Calculated properties

Ru(0001) (clean surface), C atom (bonded to H and 2 C, and to 2 Ru of the surface; one of 2 alike) of intact adsorbed Pt(MeCp)Me3, θ = 0.99 nm⁻² | r2SCAN ΔSCF on r2SCAN+rVV10 geometries (remark: not checked against measurements; partly dissociated, with a bond stretched by over 18%; at best metastable, as a reacted form is lower) | core-level C 1s binding-energy shift (relative to C bonded to H, 2 C and Pt in gaseous Pt(MeCp)Me3, a mean over 2 such atoms, after adding the adsorbate-free surface's work function) -0.75 eV | initial-state part of the C 1s shift (relative to C bonded to H, 2 C and Pt in gaseous Pt(MeCp)Me3, a mean over 2 such atoms, after adding the adsorbate-free surface's work function) 1.72 eV | final-state (screening) part of the C 1s shift (relative to C bonded to H, 2 C and Pt in gaseous Pt(MeCp)Me3, a mean over 2 such atoms, after adding the adsorbate-free surface's work function) -2.47 eV
CH2CF2/Ir(100) adsorption system | rev-vdW-DF2 | change in zero-point energy upon adsorption 0.01 eV | net Bader charge of the adsorbate -0.27 e | work-function difference between the surface with and without the adsorbate, one adsorbate per 1.19 nm² 0.01 eV | highest harmonic vibrational frequency of the adsorbate 3040 1/cm
wurtzite CdS (P63mc), Mn on Cd's site, in the growth that favours it most, with chemical potentials relative to the elements of -0.76 eV for Mn and 0 eV for Cd | r2SCAN+rVV10 with HSE06 band edges (remark: not converged with the cell's size; not checked against measurements) | formation energy at the VBM for charge state +1 -0.16 eV
bare TiN(100), surface Ti atom (bonded to 5 N, and to F of the adsorbate; 0.2 Å above the adsorbate-free surface's top heavy atom) beside the adsorbed product of the step WF6 → WF5* + F*, coverage 0.86 per nm² | r2SCAN ΔSCF on r2SCAN+rVV10 geometries (remark: its lab check passed, but had no case like this; the program warned about the relaxation's electronic state; the product may have lower forms) | XPS chemical shift of Ti 2p3/2 from the substrate component 0.47 eV | Ti 2p3/2 BE shift from the substrate line (initial-state part only) 0.82 eV | final-state relaxation term in BE(Ti 2p3/2) − BE(substrate Ti 2p3/2) -0.35 eV
the transition state of the gas-phase oxygen transfer RuCl2(CO)2 + N2O → RuOCl2(CO)2 + N2, singlet path | ωB97X-D3(BJ) | imag. freq. (abs. value) 688 1/cm | sum of Hirshfeld atomic charges Σq over the fragment from reactant 1 0.03 e
bixbyite In2O3 (Ia-3), F-on-O substitution paired with a Zn-on-In substitution (F_{O}–Zn_{In}), charge +1, spin 1/2, on the In site with 6 O at a mean 2.19 Å, about C1 symmetry, nucleus: O with 1 Zn at 2.05 Å and 3 In at 2.24 to 2.39 Å, 2.57 Å from the atom with the most spin | DFT-HSE06 | isotropic part of the ¹⁷O hyperfine tensor -45.5 MHz | ¹⁷O anisotropic HFCC A_aniso (A∥ = A_iso + 2A_aniso) -66.4 MHz | oxygen-17 quadrupole coupling constant (QCC) -7.67 MHz | quadrupolar asymmetry parameter ηQ 0.15 | Voronoi spin population of the atom 0.419 electrons | spin-up minus spin-down s occupation in the atom's PAW sphere 0.009 electrons
an extra Y atom in amorphous Ni55W45, relaxed from the largest voids, mean over sites | PBEsol on r2SCAN geometries (remark: not checked against measurements; a learned potential made the glass; other atoms move most in some hops) | solution energy at the saddle point of the lowest-barrier hop, relative to bulk Y 3.06 eV
monoclinic HfO2, S-on-O substitution paired with a Zr-on-Hf substitution (S_{O}–Zr_{Hf}), charge +1, spin 1/2, on the O site with 3 Hf at a mean 2.08 Å, about C1 symmetry, nucleus: O with 3 Hf at 2.06 to 2.23 Å and 1 S at 2.35 Å, 2.35 Å from the atom with the most spin | DFT-HSE06 (remark: this charge is never the stable one) | local p-channel spin population (PAW-sphere projection) 0.236 electrons